Relaxed structures from a DFT study of a Ga vacancy near the interface of pseudomorphic Al0.5Ga0.5N on GaN(0001)

They can include metastable forms and reference structures, such as a clean host or a free molecule. Learned potentials proposed many of the starting structures, and made any amorphous part.

A periodic cell (Al40Ga119N160, charge +3), relaxed in r2SCAN:
319
Lattice="12.7344 0 0 0 11.0283 0 0 0 25.6158" pbc="T T T"
N 0.005 1.841 0.729
N 3.188 1.834 0.674
N 6.365 1.835 0.718
N 9.547 1.838 0.684
N 1.589 4.601 0.673
N 4.779 4.594 0.723
N 7.959 4.598 0.673
N 11.145 4.599 0.727
N 6.37 7.346 0.672
N 3.181 7.35 0.717
N 9.555 7.356 0.725
N 12.733 7.355 0.681
N 1.597 10.11 0.728
N 4.774 10.102 0.682
N 7.959 10.11 0.728
N 11.141 10.112 0.682
Ga 1.602 0.925 1.339
Ga 4.772 0.91 1.327
Ga 7.962 0.924 1.342
Ga 11.138 0.919 1.329
Ga 0.009 3.682 1.338
Ga 3.182 3.676 1.331
Ga 6.373 3.68 1.349
Ga 9.544 3.674 1.327
Ga 1.584 6.434 1.328
Ga 4.781 6.43 1.346
Ga 7.959 6.431 1.327
Ga 11.149 6.44 1.342
Ga 3.191 9.187 1.342
Ga 6.362 9.18 1.329
Ga 9.559 9.196 1.342
Ga 12.729 9.192 1.33
N 3.012 3.582 3.235
N 6.527 3.585 3.247
N 4.773 6.606 3.242
N 1.589 0.91 3.299
N 4.771 0.904 3.294
N 7.961 0.913 3.301
N 11.139 0.922 3.294
N 9.561 3.676 3.292
N 12.724 3.678 3.298
N 1.578 6.438 3.294
N 7.965 6.436 3.294
N 11.144 6.442 3.301
N 3.178 9.191 3.301
N 6.37 9.191 3.293
N 9.555 9.197 3.301
N 12.728 9.195 3.294
Ga 6.346 1.832 3.948
Ga 9.546 1.841 3.939
Ga 12.729 1.839 3.936
Ga 7.952 4.612 3.95
Ga 11.136 4.615 3.944
Ga 3.168 7.332 3.947
Ga 6.376 7.334 3.949
Ga 9.55 7.358 3.936
Ga 12.727 7.36 3.941
Ga 1.581 10.099 3.945
Ga 4.774 10.096 3.939
Ga 7.96 10.1 3.943
Ga 11.139 10.114 3.94
Ga 3.198 1.83 3.951
Ga 1.592 4.618 3.953
N 3.18 1.827 5.896
N 6.368 1.825 5.895
N 9.55 1.838 5.89
N 12.733 1.838 5.888
N 1.583 4.597 5.896
N 7.967 4.597 5.896
N 11.141 4.599 5.891
N 3.176 7.354 5.895
N 6.373 7.354 5.895
N 9.55 7.352 5.89
N 12.733 7.353 5.893
N 1.587 10.105 5.892
N 4.775 10.105 5.892
N 7.961 10.105 5.891
N 11.142 10.109 5.892
N 4.774 4.589 6.089
Ga 1.584 0.914 6.534
Ga 4.775 0.912 6.536
Ga 7.964 0.913 6.534
Ga 11.142 0.918 6.532
Ga 3.171 3.667 6.512
Ga 6.381 3.665 6.509
Ga 9.556 3.673 6.534
Ga 12.728 3.673 6.534
Ga 1.587 6.435 6.539
Ga 4.775 6.443 6.513
Ga 7.963 6.434 6.537
Ga 11.142 6.435 6.537
Ga 3.181 9.192 6.535
Ga 6.369 9.191 6.535
Ga 9.554 9.188 6.536
Ga 12.731 9.19 6.537
N 1.586 0.917 8.484
N 4.773 0.915 8.485
N 7.959 0.916 8.484
N 11.14 0.918 8.481
N 3.174 3.671 8.489
N 6.372 3.671 8.489
N 9.551 3.674 8.483
N 12.729 3.675 8.484
N 1.588 6.433 8.486
N 4.773 6.439 8.491
N 7.959 6.433 8.485
N 11.14 6.432 8.486
N 3.179 9.191 8.486
N 6.367 9.191 8.483
N 9.55 9.189 8.485
N 12.731 9.19 8.484
Ga 3.178 1.829 9.123
Ga 6.365 1.828 9.125
Ga 9.55 1.838 9.125
Ga 12.727 1.836 9.127
Ga 1.581 4.597 9.124
Ga 4.772 4.593 9.113
Ga 7.965 4.597 9.123
Ga 11.138 4.595 9.128
Ga 3.174 7.356 9.127
Ga 6.372 7.357 9.124
Ga 9.55 7.353 9.13
Ga 12.728 7.355 9.128
Ga 1.584 10.108 9.129
Ga 4.774 10.105 9.127
Ga 7.958 10.107 9.128
Ga 11.14 10.111 9.126
N 3.184 1.839 11.072
N 6.364 1.837 11.076
N 9.552 1.838 11.073
N 12.73 1.835 11.078
N 1.593 4.594 11.073
N 4.772 4.593 11.07
N 7.959 4.594 11.072
N 11.139 4.592 11.078
N 3.181 7.35 11.078
N 9.547 7.349 11.079
N 0.001 7.352 11.075
N 6.367 7.352 11.072
N 1.588 10.107 11.079
N 4.776 10.11 11.074
N 7.956 10.107 11.078
N 11.143 10.109 11.073
Ga 1.589 0.918 11.714
Ga 4.773 0.916 11.723
Ga 7.962 0.917 11.713
Ga 11.139 0.915 11.725
Ga 3.182 3.674 11.723
Ga 6.367 3.675 11.712
Ga 9.55 3.671 11.724
Ga 12.732 3.673 11.714
Ga 1.588 6.431 11.724
Ga 4.776 6.431 11.712
Ga 7.957 6.431 11.724
Ga 11.143 6.432 11.715
Ga 3.183 9.191 11.714
Ga 6.365 9.189 11.725
Ga 9.552 9.189 11.715
Ga 12.73 9.188 11.726
N 1.623 0.937 13.66
N 4.744 0.902 13.682
N 7.988 0.937 13.66
N 11.111 0.901 13.684
N 0.031 3.694 13.66
N 3.152 3.658 13.682
N 6.396 3.694 13.659
N 9.518 3.658 13.682
N 1.56 6.415 13.683
N 4.805 6.45 13.659
N 7.926 6.415 13.682
N 11.172 6.451 13.661
N 3.214 9.208 13.661
N 6.335 9.172 13.683
N 9.581 9.208 13.661
N 12.702 9.172 13.684
Ga -0.001 1.838 14.283
Al 3.182 1.838 14.269
Ga 6.367 1.839 14.283
Al 9.55 1.838 14.27
Al 1.591 4.595 14.27
Ga 4.775 4.596 14.284
Al 7.958 4.595 14.269
Ga 11.142 4.596 14.283
Ga 3.184 7.353 14.283
Al 6.366 7.352 14.27
Ga 9.551 7.353 14.283
Al 12.733 7.353 14.27
Ga 1.591 10.109 14.283
Al 4.775 10.108 14.269
Ga 7.959 10.109 14.283
Al 11.141 10.109 14.271
N 3.15 1.819 16.163
N 9.517 1.819 16.163
N 0.029 1.855 16.238
N 6.395 1.855 16.237
N 1.558 4.576 16.163
N 4.804 4.612 16.238
N 7.925 4.576 16.163
N 11.171 4.612 16.238
N 6.333 7.333 16.163
N 12.701 7.333 16.164
N 3.212 7.369 16.238
N 9.579 7.369 16.238
N 1.62 10.127 16.238
N 4.742 10.091 16.163
N 7.987 10.126 16.238
N 11.109 10.09 16.164
Al 1.595 0.921 16.803
Ga 4.766 0.914 16.808
Al 7.962 0.921 16.803
Ga 11.133 0.914 16.808
Al 0.003 3.678 16.803
Ga 3.174 3.671 16.808
Al 6.371 3.679 16.803
Ga 9.542 3.671 16.808
Ga 1.582 6.428 16.808
Al 4.779 6.436 16.803
Ga 7.95 6.428 16.808
Al 11.145 6.435 16.803
Al 3.187 9.193 16.803
Ga 6.358 9.185 16.807
Al 9.554 9.193 16.803
Ga 12.725 9.185 16.808
N 1.625 0.94 18.699
N 7.993 0.939 18.699
N 0.033 3.696 18.699
N 6.401 3.696 18.698
N 4.809 6.454 18.698
N 11.176 6.453 18.699
N 3.217 9.211 18.698
N 9.584 9.211 18.699
N 4.743 0.901 18.768
N 11.11 0.901 18.768
N 3.151 3.658 18.768
N 9.518 3.658 18.768
N 1.559 6.415 18.768
N 7.926 6.415 18.768
N 6.334 9.172 18.767
N 12.702 9.173 18.768
Ga 0.006 1.843 19.333
Al 3.178 1.836 19.331
Ga 6.374 1.842 19.332
Al 9.545 1.836 19.332
Al 1.586 4.593 19.331
Ga 4.782 4.6 19.331
Al 7.954 4.593 19.331
Ga 11.149 4.6 19.332
Al 6.362 7.35 19.331
Ga 3.19 7.357 19.331
Ga 9.557 7.357 19.332
Al 12.729 7.35 19.332
Ga 1.598 10.114 19.332
Al 4.77 10.106 19.331
Ga 7.965 10.114 19.332
Al 11.137 10.107 19.333
N 3.148 1.818 21.23
N 9.515 1.818 21.231
N 1.555 4.575 21.229
N 7.924 4.575 21.229
N 6.331 7.332 21.229
N 12.698 7.334 21.229
N 4.74 10.088 21.23
N 11.107 10.091 21.231
N 0.03 1.857 21.3
N 6.397 1.856 21.298
N 4.806 4.613 21.297
N 11.173 4.614 21.3
N 3.213 7.371 21.298
N 9.581 7.372 21.299
N 1.622 10.128 21.3
N 7.989 10.128 21.299
Al 1.595 0.922 21.859
Ga 4.766 0.914 21.854
Al 7.962 0.921 21.859
Ga 11.133 0.915 21.859
Al 0.003 3.679 21.859
Ga 3.175 3.672 21.853
Al 6.37 3.679 21.855
Ga 9.542 3.672 21.857
Ga 1.581 6.43 21.853
Al 4.778 6.435 21.854
Ga 7.951 6.429 21.853
Al 11.145 6.437 21.86
Al 3.186 9.193 21.858
Ga 6.359 9.185 21.855
Al 9.553 9.194 21.86
Ga 12.725 9.187 21.858
N 1.626 0.94 23.764
N 4.74 0.897 23.822
N 7.993 0.939 23.763
N 11.107 0.902 23.828
N 0.034 3.697 23.764
N 3.149 3.658 23.822
N 6.401 3.696 23.759
N 9.517 3.657 23.826
N 1.555 6.416 23.821
N 7.926 6.415 23.82
N 4.809 6.453 23.758
N 11.177 6.455 23.763
N 3.217 9.211 23.762
N 6.332 9.17 23.825
N 9.585 9.213 23.763
N 12.699 9.173 23.826
Ga 0.003 1.842 24.38
Al 3.183 1.837 24.381
Ga 6.369 1.84 24.372
Al 9.546 1.838 24.39
Al 1.589 4.598 24.38
Ga 4.779 4.597 24.366
Al 7.955 4.596 24.381
Ga 11.145 4.6 24.378
Al 6.365 7.348 24.38
Ga 3.185 7.353 24.37
Ga 9.554 7.356 24.378
Al 12.73 7.353 24.387
Ga 1.595 10.112 24.379
Al 4.772 10.106 24.387
Ga 7.961 10.111 24.379
Al 11.138 10.11 24.39

A periodic cell (Al40Ga119N160, charge +4, net moment 1 μB), relaxed in r2SCAN:
319
Lattice="12.7344 0 0 0 11.0283 0 0 0 25.6158" pbc="T T T"
N -0.001 1.823 0.716
N 3.18 1.774 0.659
N 6.369 1.803 0.702
N 9.542 1.817 0.673
N 1.561 4.595 0.668
N 4.796 4.562 0.726
N 7.959 4.579 0.666
N 11.14 4.581 0.719
N 6.323 7.295 0.731
N 9.538 7.335 0.724
N 12.721 7.338 0.674
N 1.592 10.084 0.722
N 4.772 10.077 0.68
N 7.948 10.076 0.726
N 11.131 10.095 0.672
Ga 3.171 3.641 0.803
N 3.196 7.313 0.766
Ga 1.573 0.891 1.3
Ga 4.79 0.879 1.285
Ga 7.967 0.888 1.319
Ga 11.127 0.899 1.31
Ga 6.392 3.636 1.28
Ga 9.543 3.651 1.301
Ga 12.717 3.654 1.304
Ga 1.566 6.436 1.298
Ga 7.952 6.407 1.32
Ga 11.132 6.422 1.319
Ga 3.188 9.175 1.319
Ga 6.358 9.151 1.319
Ga 9.551 9.175 1.327
Ga 12.712 9.178 1.3
Ga 4.755 6.359 1.369
N 6.579 3.542 3.208
N 1.586 0.925 3.275
N 4.794 0.891 3.268
N 7.963 0.886 3.291
N 11.145 0.922 3.282
N 0.01 3.667 3.278
N 9.554 3.658 3.278
N 7.947 6.42 3.298
N 11.135 6.427 3.29
N 1.57 6.465 3.278
N 6.354 9.129 3.296
N 3.189 9.187 3.294
N 9.553 9.182 3.293
N 12.716 9.203 3.274
N 4.733 6.243 3.511
Ga 6.383 1.786 3.932
Ga 9.55 1.823 3.924
Ga 12.716 1.832 3.939
Ga 7.997 4.611 3.933
Ga 11.1 4.6 3.922
Ga 9.548 7.356 3.931
Ga 12.67 7.401 3.934
Ga 4.804 10.05 3.944
Ga 1.557 10.079 3.927
Ga 7.964 10.079 3.924
Ga 11.124 10.121 3.93
Ga 3.199 1.488 4.02
Ga 1.301 4.782 4.032
Ga 6.416 7.331 4.004
Ga 3.089 7.414 3.986
N 4.362 5.064 4.155
N 4.515 4.944 5.418
N 6.368 1.841 5.876
N 3.2 1.863 5.859
N 9.554 1.856 5.879
N 12.733 1.859 5.88
N 1.566 4.631 5.883
N 7.975 4.627 5.88
N 11.153 4.615 5.872
N 3.151 7.422 5.9
N 6.407 7.403 5.922
N 9.556 7.36 5.883
N 12.732 7.375 5.879
N 1.587 10.147 5.872
N 4.781 10.137 5.887
N 7.969 10.119 5.877
N 11.143 10.124 5.88
Ga 3.142 3.692 6.449
Ga 8.005 0.896 6.543
Ga 11.14 0.923 6.539
Ga 9.6 3.681 6.544
Ga 11.143 6.454 6.545
Ga 4.787 6.61 6.537
Ga 9.562 9.197 6.54
Ga 12.726 9.215 6.543
Ga 1.555 0.935 6.557
Ga 4.8 0.926 6.57
Ga 6.633 3.549 6.615
Ga 12.703 3.673 6.563
Ga 1.574 6.493 6.575
Ga 7.986 6.465 6.571
Ga 6.39 9.242 6.564
Ga 3.171 9.26 6.56
N 3.215 3.71 8.378
N 4.781 6.449 8.444
N 1.602 0.944 8.478
N 4.781 0.938 8.483
N 7.963 0.936 8.479
N 11.149 0.936 8.476
N 0.01 3.691 8.484
N 6.377 3.692 8.468
N 9.559 3.692 8.477
N 7.969 6.449 8.495
N 11.15 6.448 8.482
N 1.596 6.454 8.487
N 0.008 9.21 8.479
N 3.188 9.214 8.487
N 6.37 9.213 8.492
N 9.556 9.206 8.482
Ga -0.001 1.851 9.146
Ga 3.193 1.866 9.119
Ga 9.562 1.852 9.141
Ga 1.605 4.614 9.118
Ga 4.777 4.621 9.115
Ga 11.151 4.616 9.148
Ga 3.184 7.375 9.141
Ga 6.382 7.374 9.14
Ga 9.564 7.373 9.148
Ga 12.733 7.375 9.146
Ga 1.592 10.127 9.148
Ga 7.97 10.121 9.149
Ga 11.148 10.126 9.138
Ga 6.374 1.831 9.158
Ga 7.991 4.627 9.157
Ga 4.78 10.123 9.152
N 4.779 4.605 11.048
N 0.003 1.847 11.079
N 6.37 1.849 11.081
N 9.558 1.85 11.075
N 3.192 1.861 11.052
N 1.609 4.604 11.052
N 7.966 4.605 11.078
N 11.147 4.604 11.082
N 0.009 7.365 11.077
N 3.19 7.362 11.072
N 6.372 7.363 11.07
N 9.555 7.361 11.084
N 1.595 10.122 11.082
N 4.781 10.125 11.08
N 7.962 10.119 11.084
N 11.15 10.121 11.074
Ga 1.6 0.935 11.722
Ga 4.773 0.932 11.736
Ga 7.969 0.929 11.731
Ga 11.146 0.926 11.738
Ga 0.011 3.687 11.72
Ga 3.19 3.688 11.732
Ga 6.371 3.69 11.725
Ga 9.558 3.682 11.741
Ga 1.596 6.44 11.729
Ga 4.782 6.443 11.722
Ga 7.963 6.446 11.739
Ga 11.15 6.445 11.73
Ga 0.003 9.201 11.739
Ga 3.188 9.202 11.728
Ga 6.37 9.2 11.739
Ga 9.559 9.202 11.729
N 1.631 0.945 13.661
N 4.746 0.908 13.685
N 7.993 0.943 13.667
N 11.117 0.907 13.689
N 0.039 3.701 13.66
N 3.159 3.664 13.681
N 6.4 3.701 13.661
N 9.524 3.663 13.69
N 1.566 6.418 13.681
N 7.93 6.42 13.688
N 4.81 6.453 13.659
N 11.178 6.456 13.667
N 3.218 9.212 13.665
N 6.339 9.176 13.688
N 9.586 9.214 13.666
N 12.708 9.178 13.689
Ga 0.007 1.844 14.291
Al 3.187 1.844 14.281
Ga 6.371 1.844 14.293
Al 9.555 1.842 14.28
Al 1.597 4.599 14.278
Ga 4.78 4.6 14.295
Al 7.962 4.599 14.279
Ga 11.15 4.6 14.292
Al 0.005 7.356 14.278
Ga 3.188 7.355 14.291
Al 6.37 7.355 14.279
Ga 9.556 7.358 14.292
Ga 1.597 10.116 14.291
Al 4.778 10.114 14.278
Ga 7.964 10.114 14.293
Al 11.147 10.113 14.28
N 3.153 1.82 16.172
N 9.52 1.817 16.169
N 0.033 1.855 16.244
N 6.397 1.855 16.245
N 1.563 4.574 16.17
N 4.806 4.61 16.247
N 7.926 4.574 16.169
N 11.176 4.61 16.244
N 6.334 7.331 16.169
N 12.706 7.331 16.169
N 3.215 7.367 16.244
N 9.582 7.367 16.243
N 1.624 10.127 16.244
N 4.744 10.091 16.169
N 7.99 10.124 16.243
N 11.112 10.088 16.169
Al 1.599 0.92 16.811
Ga 4.768 0.912 16.816
Al 7.965 0.919 16.807
Ga 11.137 0.912 16.811
Al 0.008 3.677 16.81
Ga 3.177 3.67 16.818
Al 6.373 3.677 16.812
Ga 9.544 3.669 16.811
Ga 1.586 6.426 16.815
Al 4.781 6.433 16.811
Ga 7.952 6.427 16.811
Al 11.149 6.434 16.807
Al 3.19 9.191 16.807
Ga 6.36 9.184 16.811
Al 9.557 9.19 16.808
Ga 12.728 9.184 16.811
N 1.629 0.932 18.709
N 7.993 0.93 18.703
N 0.037 3.691 18.709
N 6.4 3.69 18.71
N 4.81 6.443 18.71
N 11.176 6.447 18.703
N 3.219 9.202 18.703
N 9.585 9.203 18.703
N 4.742 0.892 18.78
N 11.111 0.893 18.771
N 3.152 3.65 18.785
N 9.518 3.651 18.772
N 1.56 6.406 18.779
N 7.927 6.408 18.772
N 6.335 9.163 18.772
N 12.703 9.164 18.773
Ga 0.005 1.833 19.328
Al 3.179 1.827 19.338
Ga 6.377 1.832 19.328
Al 9.546 1.827 19.329
Al 1.588 4.585 19.34
Ga 4.782 4.591 19.336
Al 7.957 4.587 19.331
Ga 11.148 4.594 19.327
Ga 3.19 7.35 19.33
Al 6.365 7.342 19.331
Ga 9.557 7.349 19.331
Al 12.728 7.343 19.331
Ga 1.599 10.102 19.329
Al 4.772 10.094 19.332
Ga 7.966 10.103 19.33
Al 11.137 10.098 19.33
N 9.513 1.805 21.228
N 7.924 4.565 21.232
N 6.33 7.318 21.232
N 12.695 7.32 21.233
N 4.74 10.068 21.235
N 11.103 10.076 21.23
N 0.027 1.842 21.3
N 3.147 1.807 21.252
N 6.4 1.84 21.301
N 1.559 4.563 21.254
N 4.803 4.598 21.326
N 11.17 4.602 21.299
N 3.213 7.358 21.305
N 9.578 7.357 21.303
N 1.622 10.11 21.303
N 7.986 10.11 21.302
Al 1.583 0.9 21.844
Ga 4.776 0.89 21.837
Al 7.966 0.902 21.849
Ga 11.128 0.899 21.845
Ga 3.173 3.658 21.85
Al 6.381 3.659 21.843
Ga 9.542 3.657 21.844
Al 12.725 3.661 21.845
Ga 1.58 6.43 21.844
Al 4.779 6.432 21.849
Ga 12.719 9.174 21.846
Ga 7.948 6.418 21.853
Al 11.14 6.423 21.852
Al 3.185 9.177 21.857
Ga 6.362 9.166 21.856
Al 9.552 9.178 21.854
N 1.612 0.91 23.754
N 4.749 0.864 23.815
N 7.996 0.914 23.757
N 11.103 0.883 23.82
N 9.515 3.637 23.82
N 0.02 3.677 23.755
N 6.416 3.67 23.756
N 1.553 6.414 23.829
N 4.808 6.446 23.766
N 7.914 6.399 23.835
N 11.17 6.438 23.761
N 6.333 9.139 23.839
N 3.216 9.185 23.773
N 9.582 9.193 23.761
N 12.691 9.156 23.823
N 3.147 3.637 23.908
Al 3.179 1.76 24.321
Ga 6.38 1.806 24.348
Al 1.54 4.604 24.328
Ga 4.829 4.602 24.305
Al 9.546 1.818 24.374
Ga 12.725 1.819 24.355
Al 7.969 4.58 24.37
Ga 11.131 4.585 24.361
Ga 3.188 7.336 24.379
Al 6.36 7.329 24.402
Ga 9.548 7.341 24.369
Al 12.715 7.344 24.373
Ga 1.585 10.081 24.361
Al 4.777 10.074 24.378
Ga 7.963 10.088 24.37
Al 11.131 10.094 24.375

A periodic cell (Al40Ga119N160, charge +4, net moment 1 μB), relaxed in r2SCAN:
319
Lattice="12.7344 0 0 0 11.0283 0 0 0 25.6158" pbc="T T T"
N 3.171 1.809 0.67
N 9.534 1.843 0.682
N 12.72 1.842 0.717
N 1.53 4.617 0.659
N 4.758 4.625 0.728
N 7.891 4.58 0.733
N 11.106 4.598 0.728
N 3.158 7.364 0.701
N 6.359 7.356 0.667
N 9.53 7.352 0.726
N 12.708 7.356 0.67
N 1.578 10.115 0.717
N 4.764 10.104 0.676
N 7.949 10.121 0.722
N 11.123 10.114 0.672
N 6.347 1.865 0.767
Ga 3.146 3.681 0.804
Ga 1.563 0.917 1.304
Ga 4.772 0.898 1.299
Ga 7.96 0.926 1.324
Ga 11.118 0.915 1.314
Ga 9.51 3.669 1.323
Ga 12.691 3.672 1.303
Ga 7.939 6.433 1.322
Ga 11.124 6.44 1.323
Ga 1.562 6.459 1.282
Ga 4.759 6.469 1.28
Ga 3.171 9.201 1.313
Ga 6.363 9.189 1.303
Ga 9.544 9.195 1.323
Ga 12.706 9.195 1.296
Ga 6.295 3.691 1.37
N 4.776 6.682 3.209
N 1.586 0.936 3.279
N 4.794 0.887 3.28
N 7.966 0.929 3.293
N 11.14 0.926 3.286
N 9.49 3.668 3.298
N 12.713 3.666 3.277
N 7.955 6.417 3.299
N 11.138 6.429 3.293
N 1.58 6.452 3.264
N 3.171 9.201 3.29
N 6.387 9.19 3.281
N 9.556 9.189 3.29
N 12.717 9.201 3.271
N 6.184 3.733 3.513
Ga 9.559 1.836 3.945
Ga 12.715 1.831 3.942
Ga 11.073 4.6 3.927
Ga 3.147 7.369 3.93
Ga 6.418 7.364 3.936
Ga 9.554 7.36 3.931
Ga 12.685 7.396 3.929
Ga 4.796 10.038 3.93
Ga 1.558 10.077 3.923
Ga 7.984 10.102 3.926
Ga 11.131 10.12 3.931
Ga 3.2 1.494 4.031
Ga 6.387 1.718 3.988
Ga 7.972 4.632 4.006
Ga 1.279 4.778 4.018
N 4.98 3.999 4.157
N 4.953 4.196 5.421
N 0.017 1.832 5.883
N 3.199 1.794 5.883
N 6.412 1.774 5.902
N 9.577 1.833 5.892
N 1.624 4.597 5.855
N 8.033 4.601 5.924
N 11.181 4.59 5.874
N 0.022 7.344 5.875
N 3.187 7.346 5.874
N 6.407 7.343 5.882
N 9.572 7.344 5.883
N 1.595 10.105 5.872
N 4.792 10.09 5.881
N 7.992 10.093 5.878
N 11.16 10.103 5.881
Ga 3.178 3.632 6.447
Ga 11.158 0.902 6.545
Ga 6.533 3.596 6.538
Ga 11.159 6.427 6.541
Ga 0.001 9.183 6.544
Ga 3.176 9.226 6.546
Ga 6.414 9.22 6.548
Ga 9.582 9.175 6.544
Ga 1.565 0.894 6.564
Ga 4.82 0.882 6.575
Ga 8.025 0.88 6.561
Ga 12.733 3.647 6.557
Ga 9.616 3.658 6.562
Ga 8.008 6.434 6.572
Ga 1.598 6.452 6.564
Ga 4.8 6.719 6.613
N 3.231 3.683 8.377
N 6.388 3.671 8.445
N 1.612 0.916 8.484
N 4.796 0.908 8.487
N 7.984 0.911 8.491
N 11.166 0.913 8.481
N 0.03 3.671 8.479
N 9.581 3.668 8.491
N 1.61 6.428 8.479
N 4.795 6.43 8.467
N 7.982 6.431 8.495
N 11.163 6.426 8.48
N 0.02 9.185 8.479
N 3.2 9.183 8.478
N 6.385 9.184 8.48
N 9.57 9.184 8.484
Ga 0.013 1.831 9.148
Ga 3.207 1.839 9.118
Ga 6.393 1.825 9.142
Ga 9.579 1.831 9.149
Ga 1.623 4.589 9.117
Ga 4.802 4.58 9.115
Ga 7.993 4.593 9.14
Ga 11.167 4.595 9.149
Ga 0.01 7.351 9.143
Ga 9.579 7.351 9.149
Ga 1.603 10.103 9.148
Ga 4.794 10.098 9.149
Ga 11.162 10.105 9.141
Ga 3.18 7.354 9.157
Ga 6.413 7.357 9.158
Ga 7.984 10.101 9.15
N 4.789 4.591 11.048
N 0.013 1.834 11.081
N 3.202 1.846 11.052
N 6.38 1.837 11.073
N 9.569 1.834 11.081
N 1.62 4.589 11.051
N 7.975 4.591 11.07
N 11.16 4.591 11.083
N 0.019 7.349 11.075
N 3.197 7.347 11.079
N 6.382 7.349 11.079
N 9.565 7.347 11.085
N 1.606 10.105 11.082
N 4.79 10.107 11.077
N 7.969 10.103 11.085
N 11.16 10.106 11.077
Ga 1.61 0.921 11.721
Ga 4.786 0.919 11.73
Ga 7.976 0.917 11.727
Ga 11.156 0.913 11.74
Ga 0.021 3.674 11.722
Ga 3.2 3.674 11.731
Ga 6.383 3.675 11.722
Ga 9.566 3.67 11.738
Ga 1.602 6.424 11.734
Ga 4.791 6.427 11.724
Ga 7.975 6.427 11.739
Ga 11.16 6.431 11.73
Ga 0.012 9.186 11.739
Ga 3.198 9.19 11.732
Ga 6.379 9.189 11.744
Ga 9.568 9.188 11.73
N 1.635 0.938 13.66
N 4.751 0.901 13.682
N 7.997 0.937 13.665
N 11.122 0.9 13.691
N 0.044 3.694 13.661
N 3.164 3.658 13.681
N 6.405 3.694 13.659
N 9.528 3.658 13.688
N 1.571 6.411 13.684
N 4.815 6.447 13.661
N 7.936 6.413 13.688
N 11.184 6.45 13.668
N 3.224 9.205 13.667
N 6.343 9.17 13.691
N 9.591 9.208 13.668
N 12.713 9.171 13.69
Ga 0.012 1.839 14.292
Al 3.192 1.838 14.279
Ga 6.375 1.838 14.291
Al 9.559 1.837 14.279
Al 1.602 4.593 14.28
Ga 4.785 4.594 14.295
Al 7.967 4.593 14.279
Ga 11.154 4.594 14.292
Ga 3.193 7.349 14.293
Al 6.374 7.35 14.28
Al 0.009 7.35 14.28
Ga 9.56 7.352 14.293
Ga 1.601 10.111 14.292
Al 4.783 10.11 14.28
Ga 7.969 10.109 14.294
Al 11.151 10.108 14.281
N 3.154 1.821 16.17
N 9.52 1.819 16.168
N 0.033 1.856 16.245
N 6.398 1.856 16.244
N 1.563 4.575 16.171
N 4.806 4.612 16.247
N 7.927 4.575 16.169
N 11.175 4.611 16.244
N 6.335 7.332 16.17
N 12.706 7.332 16.17
N 3.216 7.368 16.245
N 9.582 7.369 16.244
N 1.624 10.129 16.244
N 4.745 10.092 16.17
N 7.99 10.127 16.244
N 11.112 10.09 16.17
Al 1.599 0.923 16.811
Ga 4.769 0.916 16.815
Al 7.965 0.922 16.808
Ga 11.136 0.914 16.812
Al 0.006 3.679 16.811
Ga 3.177 3.671 16.818
Al 6.373 3.679 16.811
Ga 9.544 3.671 16.811
Ga 1.585 6.427 16.815
Al 4.782 6.435 16.812
Ga 7.953 6.428 16.812
Al 11.148 6.435 16.807
Al 3.19 9.194 16.807
Ga 6.361 9.186 16.812
Al 9.556 9.193 16.809
Ga 12.728 9.186 16.811
N 1.625 0.942 18.709
N 7.99 0.941 18.704
N 0.031 3.699 18.709
N 6.396 3.698 18.71
N 4.807 6.452 18.711
N 11.171 6.454 18.703
N 3.215 9.212 18.703
N 9.581 9.211 18.704
N 4.739 0.903 18.779
N 11.105 0.903 18.773
N 3.148 3.659 18.785
N 9.514 3.659 18.773
N 1.556 6.414 18.779
N 7.923 6.415 18.773
N 6.332 9.173 18.774
N 12.698 9.174 18.772
Ga 0 1.842 19.329
Al 3.176 1.837 19.34
Ga 6.373 1.842 19.331
Al 9.541 1.838 19.334
Al 1.582 4.593 19.338
Ga 4.778 4.6 19.337
Al 7.952 4.595 19.332
Ga 11.141 4.602 19.33
Ga 3.186 7.36 19.327
Al 6.363 7.352 19.332
Ga 9.552 7.358 19.331
Al 12.722 7.352 19.329
Ga 1.594 10.113 19.327
Al 4.769 10.107 19.33
Ga 7.963 10.116 19.331
Al 11.132 10.108 19.33
N 9.504 1.823 21.237
N 7.913 4.577 21.233
N 6.328 7.334 21.234
N 12.684 7.335 21.229
N 4.734 10.091 21.232
N 11.096 10.091 21.231
N 3.142 1.823 21.255
N 0.018 1.857 21.301
N 6.392 1.859 21.305
N 1.548 4.575 21.252
N 4.794 4.614 21.326
N 11.157 4.616 21.303
N 3.205 7.376 21.301
N 9.569 7.372 21.304
N 1.612 10.129 21.299
N 7.982 10.133 21.304
Al 1.576 0.918 21.845
Ga 4.771 0.911 21.845
Ga 11.119 0.915 21.848
Al 6.37 3.676 21.85
Al 12.713 3.676 21.846
Ga 1.569 6.444 21.834
Al 4.771 6.45 21.843
Al 3.178 9.2 21.847
Ga 6.356 9.189 21.847
Ga 12.712 9.19 21.844
Al 7.955 0.924 21.86
Ga 3.164 3.674 21.851
Ga 9.527 3.675 21.856
Ga 7.944 6.427 21.855
Al 11.131 6.438 21.853
Al 9.544 9.194 21.854
N 1.603 0.935 23.755
N 4.744 0.896 23.83
N 7.977 0.948 23.773
N 11.089 0.903 23.823
N -0.001 3.696 23.755
N 6.396 3.695 23.766
N 9.489 3.662 23.84
N 1.535 6.432 23.813
N 7.912 6.405 23.836
N 4.8 6.475 23.757
N 11.159 6.456 23.762
N 3.207 9.221 23.756
N 6.327 9.175 23.823
N 9.571 9.212 23.762
N 12.682 9.177 23.82
N 3.132 3.662 23.909
Al 3.168 1.787 24.329
Al 1.521 4.626 24.322
Ga 4.81 4.633 24.306
Ga 3.166 7.37 24.345
Ga 6.364 1.846 24.381
Al 9.535 1.841 24.384
Ga 12.713 1.838 24.357
Al 7.937 4.594 24.404
Ga 11.112 4.605 24.368
Al 6.366 7.364 24.371
Ga 9.538 7.359 24.369
Al 12.704 7.363 24.37
Ga 1.575 10.106 24.358
Al 4.769 10.1 24.373
Ga 7.955 10.116 24.367
Al 11.122 10.113 24.375
